DFT results

| Formula | Symmetry | Functional | Volume [Å³ per atom] |
|---|---|---|---|
| Zn2SiTe4 | No. 121 | HSE | 30.9 |